Simulation summary

rev-vdW-DF2 predicts that atomic F on the Mo(100) surface (the most weakly bound atom of an adsorbed layer of 10.1 F atoms/nm² (8 per cell), with the others left on the surface, most stable site) has a F vibrational frequency (lowest of three modes, frozen lattice) of 163 cm^-1, a middle of the three vibrational frequencies of F (host atoms fixed) of 235 cm^-1 and a frequency ν of the stiffest of the three localized F modes with the host held fixed of 371 cm^-1.